Computed values

InGaZnO4 (amorphous, low density, 4.75 g/cm³), O atom (neighbours Ga at 1.88 Å (which has 4 O), In at 2.14 Å (5 O), In at 2.19 Å (5 O)), pristine, quenched model 4, 1 eV broadening, energies calibrated against the measured ZnO peak; r²SCAN with half a core hole (remark: such values missed their lab check; a learned potential made the glass); O K-edge absorption threshold (taken at a cross-section of 0.25 Mb) 531.60 eV; intensity-weighted mean energy of the O K-edge absorption (528–548 eV) 538.63 eV; position of the 1st of 4 absorption peaks at the O K edge 534.1 eV; photon energy of O K-edge absorption peak 2 of 4 536.4 eV; oxygen K-edge NEXAFS peak position (3rd peak out of 4) 538.7 eV; E_peak (O K-edge XAS, peak 4 of 4) 545.2 eV
Mo(110) with 5.4×10¹⁴ Cl/cm² on its terrace, etch step *MoOCl2 + *Cl → MoOCl3(g) (the Mo is an adatom, and takes Cl from the terrace), cell area 1.12 nm²; r²SCAN+rVV10 (remark: not checked against measurements; a structure isn't fully relaxed; the saddle may be that of another motion); Ea (relative to an intermediate) 0.40 eV; barrier for the reverse step, starting from an intermediate 0.39 eV
o-HfO2(100) on a-SiO2, interstitial O (charge -2; 0.6 Å into the amorphous SiO2 from the interface; nearest its centre are O at 0.0 Å, Si at 1.6 Å and Hf at 2.1 Å) in a stack; PBEsol on HSE06 geometries (remark: atoms' shifts narrowly missed their lab check; one small model of the interface); defect-induced initial-state ΔEB(O 1s) for one atom at a distance of 3.6 Å from the defect center -0.51 eV; defect-induced initial-state ΔEB(Si 2p) for one atom at a distance of 3.8 Å from the defect center -0.35 eV; defect-induced initial-state ΔEB(O 1s) for one atom at a distance of 3.8 Å from the defect center -0.31 eV
cyclo[CH2CH2CH2CH2CH2CH2CH2CH2]* → cyclo[CH2CH2CH2CH2CH2CH2CH2CH]* + H* on Rh(111); harmonic transition-state theory on RPBE//rev-vdW-DF2; log10 of the reverse rate constant in s⁻¹ at 300 °C, per site at unit coverages 10.4; log10 of the reaction probability per incident gas molecule at 300 °C -14.9
pseudomorphic Re on Al(111); r²SCAN+rVV10 (remark: this method missed its lab check on wetting); energy per atom to add ML 1, referenced to strain-free bulk metal (negative if wetting) 1.06 eV; per-atom energy of added monolayer 2 with the unstrained bulk metal as zero -0.46 eV; per-atom energy of added monolayer 3 with the unstrained bulk metal as zero 0.30 eV; surface energy change Δγ at 1 ML, with the film metal referenced to its bulk 2.46 J/m²; per-atom atomization energy of the first adsorbed monolayer, to free atoms and the bare substrate 6.90 eV; E_buried − E_overlayer per film atom, for the first monolayer under the top substrate layer -1.09 eV
Ru (P63/mmc), Ni migration by the vacancy mechanism, on Ru's site, paired with a vacancy of Ru; PBEsol on r²SCAN geometries (remark: the same calculation in r2SCAN missed its lab check on differences between solutes); activation energy for diffusion including vacancy formation, thermal equilibrium vacancies 5.00 eV; activation energy of diffusion at a fixed vacancy concentration 1.96 eV
aq. reaction producing SiF(OH)(PH2)(SiH3) + H2 from HF + SiH(OH)(PH2)(SiH3), pure water as a continuum only, non-dissociated solutes at 1 mol/L; DLPNO-CCSD(T)/CBS//B3LYP-D4 plus ωB97M-V/SMD solvation (remark: checked against only a few measurements; the continuum hydrates HF too weakly); reaction Gibbs energy ΔrG at 25 °C -111.7 kJ/mol
bare AlN(10-10), band of the antisymmetric N-C stretch of CH3 bonded to N (mixed with the skeletal bend at Al bonded to four N; one mode per cell) at the reacting site after the step SiMe3(NMe2) → SiMe3* + NMe2*, simulation cell of 0.9 nm²; PBEsol (remark: the product may have lower forms); mean length of the bonds involved in the stretch 1.442 Å